Calculated properties

GGA-PBEsol gives the (100) surface of ThOsSi3 in I4mm (12.6 Å film) a surface energy of 1.72 J/m^2.

HSE predicts that the (11-20) surface of Y4InSnC2 in P-6m2 (8.9 Å film) (remark: doubtful: it includes the strain energy of another functional's geometry) has a surface energy of 1.22 J/m^2.

SevenNet-l3i5 (machine-learned potential) predicts that the (10-10) surface of Ti5Co in P63/mmc (9.4 Å film) has a surface energy of 1.08 J/m^2.

PET-OMat-S (machine-learned potential) gives the (11-20) surface of TaNb3C2N2 in P-6m2 (4.5 Å film) a surface energy of 2.62 J/m^2.

GGA-PBEsol predicts that a (001) slab of Rb2CdF4 (rubidium cadmium fluoride) in I4/mmm (20.7 Å thick film) has a surface energy of 0.20 J/m^2.

HSE predicts that Bi3Se3O (0001) in P63/m (9.0 Å thick film) (remark: doubtful: it includes the strain energy of another functional's geometry) has a surface energy of 0.16 J/m^2.

rev-vdW-DF2 predicts that a (110) slab of Zr-Ir-Zn compound ZrIr2Zn in Fm-3m (8.9 Å thick film) (remark: doubtful: it includes the strain energy of another functional's geometry) has a surface energy of 2.18 J/m^2.

GGA-PBEsol gives a (11-20) slab of Hf2GaN (hafnium gallium nitride) in R3m (7.9 Å thick film) a surface energy of 2.18 J/m^2.

PET-OMat-S (machine-learned potential) gives the (100) surface of BaCuGe3 in I4mm (6.8 Å film) a surface energy of 0.57 J/m^2.

r²SCAN+rVV10 gives a (010) slab of K5AuCl4 (potassium gold chloride) in C2/m (8.9 Å thick film) a surface energy of 0.34 J/m^2.

GGA-PBEsol gives a (100) slab of Fe-Al compound Fe3Al4 in I4/mmm (4.5 Å thick film) a surface energy of 2.43 J/m^2.

HSE03 predicts that a (11-20) slab of Zr-Au-Ga compound ZrAuGa in P63mc (6.5 Å thick film) (remark: doubtful: it includes the strain energy of another functional's geometry) has a surface energy of 1.84 J/m^2.

optPBE-vdW gives the (100) surface of SrAgZn2In in Imm2 (8.7 Å film) (remark: doubtful: it includes the strain energy of another functional's geometry) a surface energy of 0.76 J/m^2.

r²SCAN predicts that a (001) slab of Sc-Ag-Sn compound Sc6Ag5Sn in Immm (7.2 Å thick film) has a surface energy of 1.28 J/m^2.

LDA gives the (100) surface of Ti6CoCu in I4/mmm (4.2 Å film) (remark: doubtful: it includes the strain energy of another functional's geometry) a surface energy of 2.09 J/m^2.

r²SCAN+rVV10+SOC gives a (110) slab of TlCuZrSe3 (thallium copper zirconium selenide) in Cmcm (7.4 Å thick film) (remark: doubtful: it includes the strain energy of another functional's geometry) a surface energy of 0.57 J/m^2.

SOGGA predicts that a (100) slab of LaPdNiGe2 (lanthanum palladium nickel germanide) in P4/nmm (8.4 Å thick film) has a surface energy of 1.44 J/m^2.

r²SCAN gives a (101) slab of La-Pd-Ni compound La4PdNi in P4/mcc (4.7 Å thick film) (remark: doubtful: it includes the strain energy of another functional's geometry) a surface energy of 0.74 J/m^2.

HSE gives a (100) slab of YAl3O6 (yttrium aluminum oxide) in C2/c (9.6 Å thick film) a surface energy of 2.00 J/m^2.

rev-vdW-DF2 predicts that rock-salt silver fluoride (001) in Fm-3m (9.8 Å thick film) (remark: doubtful: it includes the strain energy of another functional's geometry) has a surface energy of 0.43 J/m^2.

r²SCAN gives a (100) slab of Ba-Pd-Al compound BaPd2Al in Pmmn (4.3 Å thick film) a surface energy of 0.92 J/m^2.

SevenNet-l3i5 (machine-learned potential) predicts that a (010) slab of Ca-Ag-Ga compound CaAg3Ga3 in P21/m (6.5 Å thick film) has a surface energy of 0.61 J/m^2.

r²SCAN gives HZO (110) in I41/amd (5.3 Å thick film) a surface energy of 1.89 J/m^2.

HISS predicts that a (001) slab of Ba2TaO4 (barium tantalum oxide) in I4/mmm (6.6 Å thick film) (remark: doubtful: it includes the strain energy of another functional's geometry) has a surface energy of 0.27 J/m^2.

r²SCAN gives the (001) surface of Ti2Pd5 in C2/c (3.5 Å film) a surface energy of 1.91 J/m^2.

r²SCAN predicts that a (100) slab of Pt-Ni compound Pt2Ni in I4/mmm (8.1 Å thick film) has a surface energy of 2.18 J/m^2.

HSE gives CsIF (110) in I4/mmm (6.2 Å thick film) a surface energy of 0.05 J/m^2.

GGA-PBEsol predicts that a (110) slab of Ru-Co-Ni-Al compound Ru2CoNi2Al5 in P4/mmm (8.3 Å thick film) has a surface energy of 2.15 J/m^2.

r²SCAN+rVV10 gives a (110) slab of V-Fe-Ga compound VFeGa in I4mm (18.1 Å thick film) a surface energy of 2.23 J/m^2.

PET-OMat-S (machine-learned potential) predicts that a (001) slab of ZrCuGe (zirconium copper germanide) in P4/nmm (20.0 Å thick film) has a surface energy of 1.53 J/m^2.

LDA gives the (010) surface of InGaBP3 in Cm (3.7 Å film) (remark: doubtful: it includes the strain energy of another functional's geometry) a surface energy of 0.70 J/m^2.

r²SCAN gives a (11-20) slab of UCu2P2 (uranium copper phosphide) in P-3m1 (7.7 Å thick film) (remark: doubtful: it includes the strain energy of another functional's geometry) a surface energy of 1.45 J/m^2.